DFT results

## bare (101̄0) surface of AlN, ordered monolayer of the alcohol C10H5F17O (R-OH → RO* + H*, R = 1H,1H,2H,2H-perfluorodecyl, H* on a surface anion)
rev-vdW-DF2 results
remark: not checked against measurements; a small difference, which magnifies errors
reaction energy per added molecule (on going from 2.16 to 2.59 per nm², negative if favourable): -3.9 eV
reaction energy per added molecule (on going from 2.59 to 3.24 per nm², negative if favourable): -3.2 eV